Computed values

When MgCu2SiSeTe3 (space group Cm) is calculated with DD-r²SCANH, the computed band gap is 1.74 eV.

When monoclinic NaIn₂GaBr₄ (sodium indium gallium bromide) (space group P2/m) (on the lattice of NaIn2GaI4) is calculated with evGW0@PBEsol, the computed band gap is 3.25 eV.